Computed values

[PBEsol on HSE06 geometries] hexagonal La₂O₃ (space group P-3m1), point defect Ni_La, charge -1, spin 1, about C3v symmetry, nucleus: La with 7 O at 2.37 to 2.86 Å, 3.94 Å from the atom with the most spin, mean of 6 alike (remark: hardly checked against measurements for such a metal; the isotropic part lacks core polarization): isotropic ¹³⁹La hyperfine coupling a = 5.05 MHz, axial ¹³⁹La hyperfine coupling b (A∥ = a + 2b) = 0.96 MHz